DFT results

r2SCAN+D3(BJ) gives SiCl4 [I-43m] (at 1 GPa) a harmonic mean of the directional hole effective masses of 1.697 m₀.

rVV10 gives C$_7$H$_9$NO$_2$S [P1] (remark: doubtful) a harmonic mean of the directional hole effective masses of 4.013 m₀.

GFN1-xTB (tight binding) predicts that ordered Sn$_{0.5}$Ge$_{0.5}$Si$_2$N$_4$ [Pm] ([100] axis strained uniaxially by -1%) has a harmonic mean of the directional hole effective masses of 2.478 m₀, an energy difference ΔE with respect to the unstrained lattice of 0.663 meV atom⁻¹ and a uniaxial stress (+ tensile, − compressive) of -1.801 GPa.

r²SCAN predicts that Ba$_2$Ga$_2$O$_5$ [Imma] (remark: doubtful) has a harmonic mean of the directional hole effective masses of 1.877 m₀.

mTASK gives ordered AlP$_{0.625}$As$_{0.375}$ [Amm2] a harmonic mean of the directional hole effective masses of 0.399 m₀.

PBEsol gives PbHg$_2$STe$_2$ [Imm2] a harmonic mean of the directional hole effective masses of 0.661 m₀.

optB88-vdW gives Zn$_2$HgSe$_2$Te [Cm] a harmonic mean of the directional hole effective masses of 0.088 m₀.

HSE06 gives a two-dimensional structure of Ge$_2$Bi$_2$Se$_5$ (+1% in-plane biaxial strain) a harmonic mean of the directional hole effective masses of 0.997 m₀ and an energy difference ΔE with respect to the unstrained lattice of 1.561 meV atom⁻¹.

LDA predicts that ordered Hg$_{0.4}$Zn$_{0.6}$S [R3m] has a harmonic mean of the directional hole effective masses of 0.219 m₀.

HISS predicts that C$_2$H$_7$N$_3$O$_2$ [P$\bar{1}$] (remark: doubtful) has a harmonic mean of the directional hole effective masses of 3.167 m₀.

r2SCAN+D3(BJ) gives C$_2$N$_2$O$_6$S$_2$ [C2/c] (at a pressure of 6 GPa) (remark: doubtful) a harmonic mean of the directional hole effective masses of 4.534 m₀.

r²SCAN gives Tl5Br4I [C2/m] (+3% biaxial strain in the (001) plane, other dimensions held) (remark: doubtful) a harmonic mean of the directional hole effective masses of 0.494 m₀.

rVV10 gives tetradecafluoropentacene [P2$_1$/c] ((010) biaxial strain, ε = -3%) a harmonic mean of the directional hole effective masses of 3.139 m₀, an energy difference ΔE with respect to the unstrained lattice of 2.087 meV atom⁻¹ and a mean in-plane stress (negative in compression) of -1.042 GPa.

PBEsol gives Cs2CuBrCl6 [I4/mmm] (+4.5% shear strain between [001] and [100]) (remark: doubtful) a harmonic mean of the directional hole effective masses of 0.444 m₀.

LDA predicts that C$_9$H$_3$I$_2$NO$_2$S [C2/c] has a harmonic mean of the directional hole effective masses of 3.832 m₀.

PBEsol predicts that CuAgZnBr$_4$ [P1] (P1 configuration, 67% heteroatomic pairs) has a harmonic mean of the directional hole effective masses of 1.214 m₀ and a ΔE vs. P222 order of 12.82 meV atom⁻¹.